gas-phase reaction CH3C(O)CHO → CH3CO + HCO | r²SCAN-D4//PBE0-D3(BJ) (remark: not checked against measurements) | reaction enthalpy at 298 K 282.1 kJ/mol
quartz (silica) (P3_221, No. 154), defect pair of a Sn dopant on a Si site and an O vacancy (Sn_Si–V_O), net spin moment: 0 μB for charge 0, 1 μB for charge -1 | DFT (r2SCAN) (remark: this method missed its lab check) | transition level above valence band (0/-1) 5.45 eV | transition level below conduction band (0/-1) 1.16 eV
gas-phase reaction ReCp(CO)2(PF3) → ReCp(CO)2 + PF3 | a collision-limit estimate on ωB97M-V//PBE0-D3(BJ) (remark: not checked against measurements) | log10 of an upper bound on the high-pressure rate constant in s⁻¹ (200 °C) -12.0 | log10 of an upper bound on the high-pressure rate constant in s⁻¹ (300 °C) -6.6 | log10 of an upper bound on the high-pressure rate constant in s⁻¹ (400 °C) -2.8
polar orthorhombic (Pca21) HfO2 with Y on 6.25% of the cation sites, Gd on 6.25% of the cation sites and compensating vacancies on 3.12% of the O sites, stress-free, one quasi-random Hf28Y2Gd2O62 cell | DFT-PBEsol (remark: not checked against measurements) | lattice constant a 5.247 Å | lattice constant b 5.058 Å | lattice constant c 5.109 Å
cerium-doped Hf0.5Zr0.5O2 in the polar Pca2_1 phase, Ce on 6.25% of cation sites, (111) layer under equibiaxial strain of -3%, one Hf15Zr15Ce2O64 special quasi-random cell, domain-wall-free polarization reversal through the tetragonal phase | DFT (LDA) (remark: not checked against measurements) | switching barrier 39.2 meV per formula unit | energy of the reversed state relative to the start, with the dopants left in place 12.4 meV per formula unit | spontaneous polarization (half the charge switched along c) 59.1 μC/cm²
a-InGaZnO4 cooled at a rate of 270 × 10¹² K/s, O atom (bonded to 1 In, 1 Ga and 2 Zn; 2.41 Å from the defect) at an O vacancy (charge +2; the missing O was bonded to 2 In and 2 Zn; nearest metals Zn at 1.6 Å, Zn at 1.9 Å, In at 2.5 Å, In at 2.6 Å and Ga at 3.0 Å) | DFT (r2SCAN) (remark: such values missed their lab check; a learned potential made the glass; includes a lasting rearrangement of the glass) | quadrupole coupling C_Q of ¹⁷O -1.80 MHz | field-gradient asymmetry η 0.15
As_Ru defect 4.6 Å below the Ru(10-10) surface | rev-vdW-DF2 | height of As above the clean surface's top atoms -4.60 Å | displacement of As from the lattice site 0.01 Å | distance from As to the nearest Ru 2.66 Å | Bader charge of As -0.05 e | largest displacement of a host atom 0.05 Å
a-HfO2 with an OH site density of 6.7 sites/nm², reaction ZrCl4 → ZrCl3* + Cl*, A = 1.19 nm² per cell | HSE06-D3(BJ)//r²SCAN+rVV10 (remark: r2SCAN+rVV10 missed its lab check on barriers; includes a surface proton's move; one patch of a glass that a learned potential made) | activation barrier (from the adsorbed state) 0.93 eV